gaseous LuH⁺, doublet, cation of: lutetium monohydride / ωB97X-D3(BJ) / zero-point energy correction: 0.108 eV / harmonic frequency ωe: 1737 1/cm
rutile TiO2, (101) film clamped to the lattice of MoO2, space group P1 / DD-PBE0 on r2SCAN+rVV10 geometries (remark: not checked against measurements) / calculated electronic band gap: 3.38 eV
atomic Cl adsorbed on α-quartz SiO2(10-10) with 7.6 vicinal silanols per nm², coverage 0.76 per nm² / RPBE-D3//r2SCAN+rVV10 (remark: the same calculation in r2SCAN+rVV10 missed its lab check) / adsorption energy, defined as E(adsorbate/surface) − E(surface) − E(free adsorbate): -0.38 eV / adsorption energy with respect to 1/2 Cl2(g): 0.91 eV
amorphous phase of InGaZnO4 (3 K/ps quench), In atom (bonded to 5 O; 3.65 Å from the defect) at an O vacancy (charge 0; the missing O was bonded to 1 Ga and 2 Zn; nearest metals Zn at 1.5 Å, Ga at 1.7 Å, Zn at 1.9 Å, Zn at 3.2 Å and Zn at 3.5 Å) / DFT-r2SCAN (remark: such values missed their lab check, which had only other elements; a learned potential made the glass) / QCC C_Q for In-115: 241 MHz / EFG asymmetry parameter η: 0.33
sp²-bonded amorphous phase of BN, one H2 molecule, at one cell's lowest site, centred 3.05 Å from the nearest atom of the undisturbed glass, closest contact H to B 2.97 Å / r2SCAN on r2SCAN+rVV10 geometries (remark: not checked against measurements; the glass is a bond-switching model; for the intact gas, which may also react with the glass) / E_sol (vs. free gas, < 0 if bound): -0.05 eV
MoF6-reacted AlN(0001) (N-H* → N-MoF5*, HF byproduct) with an initial termination of NH2 on 3/4 and NH3 on 1/4 of the top Al sites, H2 adsorbed, 1.00 nm² cell, gas at 10 Pa / transition-state theory on HSE06-D3(BJ)//r2SCAN+rVV10 (remark: not checked against measurements; the polar slab has an unscreened field; the precursor's own reaction is doubtful; the reference surface relaxed to a lower form) / log10(equilibrium coverage) of the molecularly adsorbed species at 250 °C, as a fraction of sites and with reactions neglected: -7.7
NEt3 adsorbed on hydroxylated anatase TiO2(001), with 4.7 terminal OH per nm², coverage 0.78 per nm², intact / HSE06-D3//r2SCAN+rVV10 (remark: not checked against measurements; the real surface's reconstruction is left out; at best metastable, as a reacted form is lower in r2SCAN+rVV10) / adsorption energy, defined as E(adsorbate/surface) − E(surface) − E(free adsorbate): -1.00 eV
the C54 TiSi2(001) / 4 atomic planes of Mo2N (fcc metal with ordered N in half of its octahedral holes)(001) / C54 TiSi2(001) junction, listed from the bottom up, matched at 7:8:7 surface cells, strained by up to 2%, each crystal's close-packed rows turned from the last one's by 14° then 14°, with a the shortest axis and c the longest / DFT-r2SCAN (remark: an idealized interface) / net Bader charge per unit area of the lower TiSi2: 0.9 e/nm² / net Bader charge per unit area of the Mo2N: -1.8 e/nm² / Bader net charge per unit area, upper TiSi2: 0.9 e/nm²